uncovered (0001) face of ruthenium, surface Ru atom (bonded to 9 Ru, and to F of the adsorbate; level with the adsorbate-free surface's top heavy atom) beside reacted SiMe3F (split into C2H6FSi (on Ru) and CH3 (on Ru)), adsorbed at an areal density of 0.99/nm²
functional: r2SCAN+rVV10
remark: other products may be lower
minimum bond distance r_min(Ru–Ru): 2.56 Å
longest Ru-Ru bond distance: 2.78 Å
length of the Ru-F bond to the adsorbed species: 2.27 Å